[LDA] Li₅AgO₃ in #12, compare: mixture: computed band gap in LDA = 2.38 eV
[LDA] HfV₂ in #141, compare: elements: computed band gap in LDA = 0.00 eV [expt.: HfV2 (C15 Laves (MgCu2 type), Fd-3m): band gap = 0 eV (a metal, no gap)]